Calculated properties

| Crystal | Space group | System | Method | Remark | Distance between P and its nearest neighbor La in the -3 charge state [Å] |
|---|---|---|---|---|---|
| hexagonal La2O3 | P-3m1 | interstitial P | DD-RSH-CAM | the guest may have taken a host atom's site; this charge state isn't settled | 2.74 |